{"compound": "TaMo2CrN4", "space_group": "P-6m2", "method": "MACE-MPA-0 (machine-learned potential)", "elastic constant C44 [GPa]": 130.6, "Poisson's ratio (Hill average)": 0.313, "longitudinal speed of sound in a polycrystal [km/s]": 7.609, "transverse speed of sound in a polycrystal [km/s]": 3.970, "elastic Debye temperature [K]": 614.9}